Computed values

Formula; System; Functional; Remark; E_a for desorption of the gaseous product (Arrhenius, 250 °C) [eV]; log10 of the first-order rate constant for desorption of the gaseous product in s⁻¹ at 250 °C
a-SiO2 with a surface OH coverage of 4.1 per nm²; "reaction O-H* + AlMe2(OiPr) → O-AlMe2* + iPrOH (AlMe2(OiPr) = isopropoxodimethylaluminium) at a full inhibitor layer of bis(dimethylamino)dimethylsilane (bound by SiMe2(NMe2)2 + H* → SiC4H12N* + C2H7N; 2.1 per nm²), at a gas pressure of 10 Pa, in a 1.45 nm² simulation cell"; transition-state theory on HSE06-D3(BJ)//r2SCAN+rVV10; "not checked against measurements; one patch of a glass that a learned potential made; the slab has a lower form; with estimated vibrations"; 0.75; 9.8